DFT results

Ge$_{3}$SnO$_{8}$ (Pmmm) was studied in DFT (r2SCAN), where its volume per atom equals 10 Å³/atom.
BaYZn2Ge2 (P-3m1) was studied in DFT-PBEsol, where its volume per atom equals 23 Å³/atom.
Zn5Se4Te (I-4m2) (+2% biaxial strain in the (100) plane) was studied in DFT-PBEsol, where its volume per atom equals 24 Å³/atom.
Ag4LiI5 (R-3m) was studied in DFT-PBEsol, where its volume per atom equals 27 Å³/atom.